1. CuAu-ordered Ga<sub>2</sub>SbAs (P-4m2): optB88-vdW volume 27.3 Å³ per atom
2. LiBiWO<sub>6</sub> (Imma): vdW-DF-C09 hole mass (harmonic mean over directions) 4.029 m_e
3. double perovskite MgBa<sub>2</sub>TeO<sub>6</sub>: PBE volume 13.8 Å³ per atom
4. SnBiBr (P3m1): LDA lowest optical phonon at the zone centre (negative if imaginary) 51.15 cm⁻¹
5. Li4Cr3FeO8 (C2): r2SCAN net moment 0.12 μB per atom
6. In2B3As5 (Imm2): PET-OMAD-S (machine-learned potential) bulk modulus 89 GPa
7. Al<sub>2</sub>AsSb (P3m1): PET-OMat-S (machine-learned potential) energy of formation -0.27 eV per atom
8. Rb<sub>3</sub>FeSi<sub>2</sub>O<sub>7</sub> (C2/c): r2SCAN net moment 0.00 μB per atom